Simulation summary

Calculations on a neutral Cl vacancy in K4MnCl6 [Im-3m] (44-atom cell) with r2SCAN+rVV10 yield a net spin moment of the cell of 19 μB and a largest spin moment on one atom of 4.565 μB.

With HSE06, we obtain for monoclinic Hf2N4Sc3 [C2/m, monoclinic] a density of states within about 0.4 eV of the Fermi level of 0.254 states/eV per atom.

Calculations on a neutral H interstitial defect (H_{i}) in cubic NdPd3S4 [Pm-3n, cubic] (32-atom cell, from the pure elements) with SevenNet-l3i5 (machine-learned potential) yield a defect formation energy of 0.20 eV.

With SOGGA, we obtain for a C substitutional on O (C_{O}) (next to 2 Sc and 1 Ta) in wolframite-type scandium tantalate (1 in 16) a calculated widest gap near the Fermi level of 1.283 eV and a calculated gap between filled and empty levels of 0.677 eV.

Calculations on Sb substituting for Bi in Cu2BiInSe4 [I-42m] (1 in 4) with r²SCAN yield a substitution energy of 0.55 eV.

With r²SCAN, we obtain for orthorhombic ordered CdSe0.2Te0.8 [Imm2, orthorhombic] an energy of formation of -0.60 eV/atom.

Calculations on Se substituting for Cu in Cu2ZnSnS4 [I-42m] (1 in 10) with r2SCAN+D3(BJ)+SOC (remark: doubtful: it includes the strain energy of another functional's geometry) yield a substitution energy of 2.53 eV.

Calculations on Ta3Pd [Pm-3n] with EAM (force field) yield a bulk modulus of 178 GPa.

With HSE06, we obtain for a (110) slab of tetragonal GaZn4Zr5 [P4/mmm, tetragonal] (8.7 Å film) a density of states within about 0.2 eV of the Fermi level of 0.630 states/eV per atom.

Calculations on a neutral C vacancy (V_{C}) (site 1 of 2) in trigonal C2CrMo [P-3m1, trigonal] (32-atom cell, from the pure elements) with r2SCAN+rVV10 yield a defect formation energy of 0.96 eV.

Calculations on a (010) slab of orthorhombic Ga3Y4Zn [Imm2, orthorhombic] (10.7 Å film) with HISS yield a work function of 3.45 eV.

Calculations on Hf2MnFe3 [R-3m] with r²SCAN (remark: doubtful) yield a volume of 14.6 Å³/atom.

With vdW-DF-C09, we obtain for a Pt substitutional on Ir (Pt_{Ir}) (site 2 of 2) in rhombohedral IrMg3O6 [R-3, rhombohedral] (1 in 4) (remark: not the ground state) a net spin moment of the cell of 4.922 μB and a largest spin moment on one atom of 1.076 μB.

With PBEsol, we obtain for a Ti substitutional on Mn (Ti_{Mn}) in cubic InMnV6 [Pm-3, cubic] (1 in 4) a density of states within about 0.4 eV of the Fermi level of 1.078 states/eV per atom.

With PBEsol, we obtain for a (100) slab of tetragonal Pd7V [I4/mmm, tetragonal] (5.8 Å film) a net moment of 0.07 μB/atom.

Calculations on cubic Hf3NZr [Pm-3m, cubic] with AM05 yield a density of states within about 0.4 eV of the Fermi level of 0.812 states/eV per atom.

With PBEsol, we obtain for the (10-10) surface of Y3PdZn3Ge2 [P-62m] (11.8 Å film) a surface energy of 1.48 J/m2.

With HSE06, we obtain for tetragonal Ag4Sc5Sn [P4/mmm, tetragonal] a density of states within about 0.4 eV of the Fermi level of 0.616 states/eV per atom.

Calculations on F substituting for O (2-fold site) in LiNbO3 [Pm] (1 in 18) with PBEsol yield a substitution energy of -0.67 eV.

Calculations on brownmillerite dicalcium aluminate with GW (G0W0 from HSE06) yield a calculated widest gap near the Fermi level of 6.208 eV and a calculated gap between filled and empty levels of 6.208 eV.

Calculations on triclinic Ca5In [P-1, triclinic] with r²SCAN yield a density of states within about 0.4 eV of the Fermi level of 0.819 states/eV per atom.

Calculations on Ag4Cd2SiGeS4Se4 [Amm2] with B3LYP yield a calculated band gap of 1.65 eV.

Calculations on a neutral C-on-N antisite in Ti4NbC3N2 [R-3m] (40-atom cell) with r²SCAN yield a density of states within about 0.4 eV of the Fermi level of 0.287 states/eV per atom.

With rMS-RPBEl, we obtain for monoclinic BiBrMgS2 [C2/m, monoclinic] (remark: doubtful: it includes the strain energy of another functional's geometry) an energy of formation of -0.85 eV/atom.

With r²SCAN, we obtain for tetragonal AsNi5V [P4/mmm, tetragonal] a lattice constant a of 3.562 Å, a lattice constant c of 6.603 Å, a density of 8.311 g/cm³, a mean distance to the nearest neighbour of 2.398 Å and a mean distance from As to its 8 nearest neighbours of 2.355 Å.

With PBEsol, we obtain for a neutral Ti vacancy (V_{Ti}) in a sheet of MoTe8Ti2Zr (24-atom cell) (remark: not the ground state) a density of states within about 0.4 eV of the Fermi level of 0.653 states/eV per atom and a largest spin moment on one atom of 0.000 μB.

With DD-r2SCANH, we obtain for a Ti substitutional on In (Ti_{In}) in monoclinic AlInSe3 [Cc, monoclinic] (1 in 6) a calculated gap between filled and empty levels of 2.192 eV, a net spin moment of the cell of 1 μB and a largest spin moment on one atom of 0.891 μB.

With HSE06, we obtain for Br substituting for S (site 8 of 8) in Cd3HgS4 [P1] (1 in 16) a calculated widest gap near the Fermi level of 1.507 eV and a calculated gap between filled and empty levels of 0.000 eV.

Calculations on a Cd substitutional on Ga (Cd_{Ga}) (site 4 of 6) in a sheet of Ga3S2Se (1 in 18) with HSE12s (remark: doubtful) yield an electron affinity of 5.46 eV.

With Hartree-Fock, we obtain for a Ta substitutional on Sn (Ta_{Sn}) in tetragonal zinc tin antimonide (ZnSnSb2) [I-42d, tetragonal] (1 in 8) a net spin moment of the cell of 1 μB and a largest spin moment on one atom of 0.895 μB.

Calculations on a (11-20) slab of rhombohedral MgPbSe2 [R3m, rhombohedral] (6.0 Å film) with r2SCAN+rVV10 yield a calculated band gap of 1.88 eV.

With HSE06+D3(BJ), we obtain for neutral Te on the Ta site (Te_{Ta}) in trigonal SeTaTe3Zr [P3m1, trigonal] (24-atom cell) a density of states within about 0.4 eV of the Fermi level of 0.325 states/eV per atom.